Computed values

NbW4 (C2/m, #12)
functional: PET-MAD-S 1.6 (machine-learned potential)
bulk elastic modulus: 209 GPa

Al2CoRu (P4/mmm, #123)
functional: GGA-PBEsol
bulk elastic modulus: 203 GPa

diamond-structure Pb
functional: r2SCAN meta-GGA
bulk elastic modulus: 30 GPa
expt.: Pb (Fm-3m): bulk modulus 45.8 GPa (cast)

Mo3Ti (Cmmm, #65)
functional: GGA-PBEsol
bulk elastic modulus: 231 GPa

zincblende TeZn
functional: CHGNet 0.3.0 (machine-learned potential)
bulk elastic modulus: 62 GPa
expt.: bulk modulus 52.8 GPa (zincblende, low-temperature limit)

AlCuRu (F-43m, #216)
functional: PET-OMat-S (machine-learned potential)
bulk elastic modulus: 149 GPa

Hf2V3N5 (R-3m)
functional: MACE-MPA-0 (machine-learned potential)
bulk elastic modulus: 253 GPa

SSeTi (P3m1, #156), at the lattice parameters of HfSSe
functional: PBE+D3(BJ)
bulk elastic modulus: 14 GPa

Co2Ge4NiPd (Pm, #6)
functional: PET-OMat-S (machine-learned potential)
bulk elastic modulus: 139 GPa

AlBa2O6Ta (P4/mmm, #123)
functional: GGA-PBEsol
bulk elastic modulus: 172 GPa

luzonite AlGa3As4 (P-43m)
functional: MACE-MPA-0 (machine-learned potential)
bulk elastic modulus: 69 GPa

C7Si (P-43m, #215)
functional: PET-MAD-S 1.6 (machine-learned potential)
bulk elastic modulus: 361 GPa